DFT results

H2* dissociation to 2 H* on Ir(211) was studied in optB88-vdW//rev-vdW-DF2 (remark: not checked against measurements), where its reaction energy (each species adsorbed separately) equals -1.35 eV.